Calculations on the reaction Co(CO)3(NO) → Co(CO)3* + NO* at a full inhibitor layer of aniline (bound by aniline → C6H6N* + ½ H2; 5.4 per nm²) on Cu(111) (clean surface) (1.48 nm² supercell, gas pressure 10 Pa) with transition-state theory on r2SCAN+rVV10 (remark: not checked against measurements; a structure isn't fully relaxed; a surface atom is drawn up, over an unknown barrier; from a constrained structure, not a true saddle; with estimated vibrations) yield a log10 of the pre-exponential factor for the reaction from the adsorbed state in s⁻¹ at 250 °C of 12.3 and a base-10 logarithm of the unimolecular rate constant from the adsorbed state in s⁻¹ at 250 °C of -41.7.
Calculations on MoO2Cl2 adsorbed on a full inhibitor layer of bis(dimethylamino)dimethylsilane (bound by SiMe2(NMe2)2 + H* → SiC4H12N* + C2H7N; 1.7 per nm²) on a-HfO2 with a surface OH coverage of 6.7 per nm² (A = 1.19 nm² per cell) with transition-state theory on HSE06-D3(BJ)//r2SCAN+rVV10 (remark: not checked against measurements; one patch of a glass that a learned potential made; with estimated vibrations) yield an Arrhenius activation energy for molecular desorption (400 °C) of 1.67 eV, a decadic logarithm of the molecular desorption rate constant in s⁻¹ at 250 °C of 1.8, a decadic logarithm of the molecular desorption rate constant in s⁻¹ at 400 °C of 5.4 and a decadic logarithm of the molecular desorption rate constant in s⁻¹ at 550 °C of 7.7.
With optB88-vdW//r2SCAN+rVV10, we obtain for the reaction Ru(tmm)(CO)3 → Ru(tmm)(CO)2* + CO* (Ru(tmm)(CO)3 = tricarbonyl(trimethylenemethane)ruthenium) at a full inhibitor layer of 1-hexene (bound by BuCHCH2 → C6H11* + ½ H2; 4.4 per nm²) on Ru(0001) (clean surface) (A = 1.57 nm² per cell) (remark: not checked against measurements; the inhibitors move aside, over an unknown barrier) an E(adsorbed products) − E(separated reactants) of 0.02 eV.
Calculations on the reaction Mo(NMe2)3* + H2 → MoH(NMe2)2* + HNMe2 on TiN(111), with a full layer of O in the places of the next N, and H on one O in three, carrying the product of O-H* + Mo(NMe2)4 → O-Mo(NMe2)3* + HNMe2 (A = 0.93 nm² per cell) with r2SCAN+rVV10 (remark: the precursor's own reaction is doubtful) yield a QTAIM charge of the reacting Mo atom at the transition state of 2.01 e and a QTAIM charge of the reacting N atom at the transition state of -1.15 e.
With transition-state theory on HSE06-D3(BJ)//r2SCAN+rVV10, we obtain for the reaction O-H* + Ru(EtCp)2 → O-Ru(EtCp)* + EtCpH (Ru(EtCp)2 = bis(ethylcyclopentadienyl)ruthenium) at a full inhibitor layer of trimethoxy(propyl)silane (bound by Si(nPr)(OMe)3 + H* → SiC5H13O2* + CH4O; 2.8 per nm²), less one molecule per cell, on amorphous SiO2 with 4.1 OH per nm² (1.45 nm² cell, gas at 10 Pa) (remark: not checked against measurements; one patch of a glass that a learned potential made; the slab has a lower form; with estimated vibrations) a log10 k_des (k_des in s⁻¹) for the gaseous product at 250 °C of 10.5.
Calculations on the reaction HfCl4 → HfCl4* (between the inhibitors) at a full inhibitor layer of (dimethylamino)trimethylsilane (bound by SiMe3(NMe2) → SiC5H14N* + ½ H2; 2.0 per nm²) on W(110) (clean surface) (1.48 nm² supercell, gas pressure 10 Pa) with transition-state theory on r2SCAN+rVV10 (remark: not checked against measurements; from a constrained structure, not a true saddle; the inhibitors move aside, over an unknown barrier; the top may be a constrained point on the way into the layer; with estimated vibrations) yield a log10 of net reaction events per site per second at 250 °C, disregarding competing reactions of -0.3 and a log10 of net reaction events per site per second at 350 °C, disregarding competing reactions of -0.4.